At the DFT (LDA) level, a (001) film of Pt5Ni4 (about 8 Å thick ({210} on the underlying cubic axes), with Cu for the outermost Ni) shows a N(E) within ~0.2 eV of EF of 1.532 states/eV per atom, a DOS spin polarization near EF of -26.24 % and a largest local spin magnetic moment μ_spin of 0.556 μB. According to DFT (PBEsol), the (100) face of NNi2Si2Sr [I4/mmm] (9.5 Å film) has a N(E) within ~0.2 eV of EF of 0.486 states/eV per atom. According to DFT (PBEsol), the (100) face of Mg7Sn [I4/mmm] (6.7 Å film) has a N(E) within ~0.2 eV of EF of 0.539 states/eV per atom. At the DFT (r2SCAN) level, the (100) surface of Zr2Ni2Sb [P4/mbm] (10.2 Å film) shows a N(E) within ~0.2 eV of EF of 0.635 states/eV per atom.